Calculated properties

Crystal & Symmetry & Functional & Remark & Magnetic moment [μB per atom] \\
\hline
CsRb2OCl & I4/mcm, #140 & DFT-HSE06 & - & 0.00 \\
Tl2CuNiCl6 & P4/mmm, #123 & DFT-r2SCAN & - & 0.02 \\
Rb2NaCrF5 & P4/mmm, #123 & r2SCAN+U & - & 0.00 \\
TlHgF2 & P4/nmm & r2SCAN+rVV10 & - & 0.00 \\
Li2WO4 & I4/mmm, #139 & DFT-HSE06 & - & 0.00 \\
U2N2Se & P-3m1, #164 & DFT-PBE & - & 0.79 \\
Pb2ZnF6 & P-3m1, #164 & DFT-HSE06 & - & 0.00 \\
HPO3 & C222_1, #20 & r2SCAN+D4 & - & 0.00 \\
CdInCrS4 & Imma, #74 & DFT-r2SCAN & - & 0.00 \\
ReOs6 & Pnma & DFT-r2SCAN & - & 0.00 \\
9R-BaMnO3 & - & r2SCAN+rVV10 & - & 0.00 \\
LiNi3 & Imm2, #44 & DFT-r2SCAN & - & 0.42 \\
B1 YSb & - & DFT-r2SCAN & - & 0.00 \\
Ra2AcBiO6 & I4/m, #87 & DFT-r2SCAN & - & 0.00 \\
FePdCl4 & C2/c, #15 & r2SCAN+U & the magnetic order is undecided & 0.00 \\
PbCl4 & Pmmn & DFT-PBE & - & 0.00 \\
La4N2Te3 & C2/m, #12 & r2SCANh & - & 0.00 \\
Zr2V3Al & P6_3/mmc, #194 & DFT-r2SCAN & - & 0.15 \\
CoTe & P6_3/mmc, #194 & DFT-PBEsol & - & 0.00 \\
In2Se3 & Cc & DFT-r2SCAN & - & 0.00 \\
MnZn2As2 & P-4m2 & DFT-r2SCAN & - & 0.00 \\
LiLaAs2 & P4/nmm & DFT-PBE & - & 0.00 \\
Li7Lu3Cu2As6 & P31m & DFT-r2SCAN & - & 0.00 \\
SnF3 & R-3, #148 & DFT-PBE & - & 0.00 \\
CoFeSe2 & P-4m2, #115 & r2SCAN+rVV10 & - & 0.00 \\
Ra2AcNbO6 & I4/m, #87 & DFT-HSE06 & - & 0.00 \\
FeNiSi2 & Fm-3m, #225 & DFT-r2SCAN & - & 0.46 \\
NiF4 & C2/m, #12 & DFT-r2SCAN & - & 0.40 \\
LuMnMo2ReO12 & R3, #146 & r2SCAN+U & - & 0.00 \\
Zr4Ru & I4/m, #87 & DFT-r2SCAN & - & 0.00 \\
CuI & P3m1 & vdW-DF-cx & - & 0.00 \\
YReSi & Pnma & DFT-r2SCAN & - & 0.00 \\